Simulation summary

* Fe2 Mn9 Pt1 (P4/mmm), -3% strain applied along the [100] axis: DFT (LDA) unit-cell parameter c 10.44 Å, calculated density 10.74 g/cm³, mean nearest-neighbour distance 2.385 Å, shortest Fe–neighbor distance in the first coordination shell 2.358 Å, largest Fe–ligand distance in the first coordination shell 2.450 Å, average Poisson strain 1.116 %
* In3P2As (P3m1), -2% biaxial strain in the (0001) plane: SevenNet-0 (machine-learned potential) energy relative to the unstrained structure 7.465 meV/atom, mean in-plane stress σ_∥ (positive = tensile) -2.196 GPa
* ordered ZrS1.5Te0.5 (P3m1): optB88-vdW (remark: doubtful: it includes the strain energy of another functional's geometry) heat of formation -1.5 eV per atom
* SrPbGe2O6 (P4/mmm), +0.75% uniaxial strain along [001]: DFT-PBE electronic density of states near the Fermi level (within about 0.2 eV) 0.011 states/eV per atom
* Ir1 Mn3 (P63/mmc): r²SCAN+rVV10 average volume per atom 11 Å3/atom
* Ga1 N1 W3 (Pm-3m): revPBE electronic density of states near the Fermi level (within about 0.2 eV) 0.480 states/eV per atom
* orthorhombic tungsten ditelluride, biaxial ε_∥ = -2.4%, (001) plane: r²SCAN+D3(BJ) electronic density of states near the Fermi level (within about 0.4 eV) 0.199 states/eV per atom, energy relative to the unstrained structure 18.04 meV/atom, mean in-plane stress σ_∥ (positive = tensile) -4.804 GPa
* 6H-zinc selenide (P63mc), -1.5% strain applied along the [1-100] axis: HSE06+D3(BJ) computed E_gap 2.5 eV [expt.: unstrained ZnSe (F-43m): band gap = 2.58 eV (298 K, direct)]
* Ga2 La1 O6 Y1 (P4/mmm): TPSS (remark: doubtful: it includes the strain energy of another functional's geometry) heat of formation -2.7 eV per atom
* TaMoIn6 (P4/mmm), +0.5% biaxial strain in the (100) plane: DFT-PBE net spin moment 0.1 μB/atom
* Al2 Co1 Ta1 (I4/mmm): DFT-PBE (remark: not the ground state) computed E_gap 0.0 eV
* Cd2 Se1 Te3 Zn2 (C2): DFT-HSE06 computed E_gap 1.8 eV